Crystal	Space group	System	Theory	Remark	Result
hexagonal ZrHfCS	P6̄m2	-	N12	-	density of states N(E) averaged over approximately EF ± 0.4 eV 0.207 states/eV per atom
monoclinic PtNiPd₂Si₂	P2₁/m	superlattice period 2 + 2	MACE-MPA-0 (machine-learned potential)	-	mean atomic volume 14.1 Å^3/atom
monoclinic PdIrHf₂Si₂	P2₁/c	superlattice period 2 + 2	DFT-PBEsol	-	mean atomic volume 15.6 Å^3/atom
rhombohedral NbSe₂H	R3m	-	r2SCAN+D3(BJ)	-	stiffness matrix element C33 47.65 GPa; stiffness matrix element C44 13.87 GPa; Poisson's ratio (Voigt–Reuss–Hill average) 0.236
monoclinic SnCdPb₂Se₂S₂	P2/m	superlattice period 2 + 2	DFT-PBEsol	-	mean atomic volume 24.9 Å^3/atom
trigonal CuNi₃Ca₂SiGe	P3m1	superlattice period 2 + 2	DFT-r2SCAN	-	crystal density 5.040 g/cm3; mean NN distance 2.472 Å; unit cell dimension a 4.028 Å; length of lattice vector c 19.71 Å; average nearest-neighbor distance around Si (CN = 6) 2.359 Å; average nearest-neighbor distance around Ge (CN = 6) 2.366 Å
tetragonal U₂AsPS₂	P4/nmm	superlattice period 2 + 2	OFR2	-	magnetic moment 0.74 μB/atom
trigonal ZnHg₃Se₂Te₂	P3m1	-	SCAN	-	ΔHf -0.25 eV per atom
HfSSe	-	2D slab, double layer, interlayer rotation 180°, Se at the S top site	PBE0@PBE	doubtful	conduction band minimum below the vacuum level 4.34 eV
rhombohedral IrAgCo₆Ta₂Nb₂	R3m	superlattice period 1 + 1	DFT-HSE06	-	density of states N(E) averaged over approximately EF ± 0.4 eV 0.561 states/eV per atom
monoclinic Mo₃NbTi₂	C2/m	-	PET-MAD-S 1.6 (machine-learned potential)	-	compression modulus 149 GPa
tetragonal Al₂Lu₆CO	P4/mmm	superlattice period 1 + 1	MS2	-	density of states N(E) averaged over approximately EF ± 0.4 eV 0.466 states/eV per atom
orthorhombic Pd₂Cu₂Ni₃Mo	Pmm2	superlattice period 1 + 1	DFT-PBEsol	-	theoretical bandgap energy 0.00 eV
tetragonal Pb₂AgMgLa₄	P4/mmm	superlattice period 3 + 3	DFT-r2SCAN	-	crystal density 7.412 g/cm3; mean NN distance 3.416 Å; unit cell dimension a 5.578 Å; length of lattice vector c 23.81 Å; average nearest-neighbor distance around Ag (CN = 8) 3.399 Å; average nearest-neighbor distance around Mg (CN = 8) 3.446 Å
monoclinic BiCs₂SbTe₄	Pm	superlattice period 2 + 2	PET-OMat-S (machine-learned potential)	-	ΔHf -0.58 eV per atom
hexagonal HgBaGe	P6₃/mmc	-	PBEsol+D3(BJ)	doubtful: it includes the strain energy of another functional's geometry	ΔHf -0.58 eV per atom
tetragonal ZnMnZr₂	P4/mmm	-	DFT-r2SCAN	-	crystal density 7.266 g/cm3; mean NN distance 2.790 Å; unit cell dimension a 3.251 Å; length of lattice vector c 6.547 Å; average nearest-neighbor distance around Mn (CN = 8) 2.757 Å
tetragonal GaAlCu₂Sr₂N₂	P4mm	superlattice period 1 + 1	DFT-r2SCAN	-	density of states N(E) averaged over approximately EF ± 0.4 eV 0.296 states/eV per atom
tetragonal CrMnB₂	I4̄m2	superlattice period 1 + 1	MACE-MPA-0 (machine-learned potential)	-	mean atomic volume 8.1 Å^3/atom
Sr2Ag2Pd2ZnGe3	P-4m2	1 + 1 superlattice	DFT-HSE06	-	theoretical bandgap energy 0.00 eV
Ag₂BrI	-	2D slab, double layer, interlayer rotation 180°, I at the Br top site	DFT (LDA)	-	interlayer binding energy of the bilayer 0.087 J m⁻²
A15 Nb3Sn	Pm-3n	-	r2SCAN+D3(BJ)-ATM	-	density of states N(E) averaged over approximately EF ± 0.4 eV 1.116 states/eV per atom
trigonal PtTaSe₄	P3̄m1	superlattice period 2 + 2	rev-vdW-DF2	-	density of states N(E) averaged over approximately EF ± 0.4 eV 0.369 states/eV per atom
hexagonal ZnAuPt₂Ba₄	P6̄m2	-	r2SCAN+SOC	-	density of states N(E) averaged over approximately EF ± 0.4 eV 0.720 states/eV per atom
trigonal Sc₂LiNaS₄	P3m1	superlattice period 2 + 2	DFT-HSE06	-	threshold energy for strong absorption (10 per micrometer) 3.639 eV; R at 589 nm 18.75 %; index of refraction at 589 nm 2.527; 589 nm extinction coefficient 0.000; index of refraction at 193 nm 2.161; 193 nm extinction coefficient 1.746
orthorhombic RuB₂	-	-	AM05	-	density of states N(E) averaged over approximately EF ± 0.4 eV 0.254 states/eV per atom
Zr2Ti2Ag	Cmmm	1 + 1 superlattice	EAM (force field)	-	compression modulus 103 GPa
tetragonal PtCo₃	P4/mmm	-	EAM (force field)	-	compression modulus 187 GPa
tetragonal PtNiSi	P4/nmm	-	PET-OMat-S (machine-learned potential)	-	Voigt–Reuss–Hill shear modulus 62.39 GPa; polycrystalline Young's modulus (Hill) 170.2 GPa; stiffness matrix element C11 259.6 GPa; stiffness matrix element C12 182.1 GPa; stiffness matrix element C13 163.6 GPa; stiffness matrix element C33 358.3 GPa
triclinic SnAg₂AsSe₂S₂	P1	superlattice period 1 + 1	DFT-HSE06	-	density of states N(E) averaged over approximately EF ± 0.4 eV 0.317 states/eV per atom
NiO₂	-	2D slab, 2L, θ = 0°, O aligned over a deeper O atom	rVV10	-	valence band maximum below the vacuum level 8.12 eV
trigonal AlNaTe₂	P3̄m1	-	DFT-r2SCAN	-	ΔHf -0.76 eV per atom